DFT results

| compound | system | functional | remark | result |
|---|---|---|---|---|
| bixbyite indium sesquioxide | vacant In site adjacent to a N dopant on an O site, charge state +2, C1 symmetry | r²SCAN | the defect has a further local mode, which wasn't calculated | mean N–O distance (defect N to 2 O neighbours) 1.259 Å; net μ_spin 0 Bohr magnetons |
| baddeleyite (zirconium oxide) | N dopant on an O site adjacent to a Ga dopant on a Zr site, q = +2, 3-coordinate O site, point group C1 | RPBE at r2SCAN's lattice | - | mean N–O distance (defect N to 2 O neighbours) 1.442 Å |
| monoclinic hafnium dioxide | interstitial N, charge state +3, C1 symmetry | PBEsol at r2SCAN's lattice | - | mean N–O distance (defect N to 2 O neighbours) 1.280 Å |